{"compound": "rutile tin dioxide", "space_group": "P4₂/mnm, tetragonal", "system": "Ca at the Sn position, charge +1, spin 3/2, about Cs symmetry, nucleus: Sn with 6 O at 1.99 to 2.15 Å, 2.15 Å from the atom with the most spin", "method": "PBEsol on HSE06 geometries", "remark": "the ground state is unsure; not a gapped ground state in this method; the isotropic part lacks core polarization", "isotropic ¹¹⁹Sn hyperfine coupling a [MHz]": 62.0, "axial ¹¹⁹Sn hyperfine coupling b (A∥ = a + 2b) [MHz]": 1.31}